| Compound | Symmetry | Case | Method | Remark | Result |
|---|---|---|---|---|---|
| ethylbenzene-covered Mo(111) | - | 1.2 nm² cell, PhEt: ethylbenzene | rev-vdW-DF2 | - | work function at an adsorbate density of 0.8 nm⁻² 3.68 eV; mean Bader charge per adsorbate at 0.8 per nm² -1.12 e; work function at an adsorbate density of 1.7 nm⁻² 3.40 eV; mean Bader charge per adsorbate at 1.7 per nm² -1.09 e; work function at an adsorbate density of 2.5 nm⁻² 3.23 eV; mean Bader charge per adsorbate at 2.5 per nm² -0.93 e |
| Ru | P63/mmc | free-standing 1.07 nm thick (0001) film, 5 atomic layers, with 7.9 H atoms/nm² adsorbed in an ordered layer on the top face | PBEsol on rescaled r2SCAN geometries | this method missed its lab check on elements' work functions | work function Φ averaged over both faces 5.11 eV |
| molybdenum disilicide | I4/mmm, no. 139 | unsupported (001) film with a thickness of 1.17 nm, made, slab of 9 atomic layers cleaved to leave Si 1.29 Å above the underlying Mo plane on each face | DFT-r2SCAN | this method missed its lab check on elements' work functions | work function 4.55 eV |
| iridium | Fm3̄m, no. 225 | unsupported (100) film with a thickness of 0.39 nm, made, thickness of 2 atomic planes | PBEsol on rescaled r2SCAN geometries | this method missed its lab check on elements' work functions; the relaxation wasn't fully converged | work function 5.84 eV |